Simulation summary

N on O's site in amorphous InGaZnO4 of low density (4.75 g/cm³), at an O site originally bonded to Ga at 1.86 Å, Zn at 1.96 Å, Zn at 2.00 Å, Zn at 2.07 Å / HSE (remark: a learned potential made the glass; not checked against measurements, and a related check on crystals missed; a single hole may be bound too weakly; one site in one model) / trap depth E_c − E_t (+/0): 1.44 eV / trap depth E_c − E_t (0/−): 1.09 eV / trap level E_t − E_v (+/0): 0.80 eV / trap level E_t − E_v (0/−): 1.15 eV
one F atom replacing one O atom in a-In₂O₃, O site originally coordinated by four In atoms at 2.05, 2.11, 2.20 and 2.23 Å / HSE06 (relaxed in HSE06) (remark: a learned potential made the glass; not checked against measurements; one site in one model; the ion has left its site, so it's more like an interstitial near a neutral vacancy) / trap depth E_c − E_t (+/−): -1.11 eV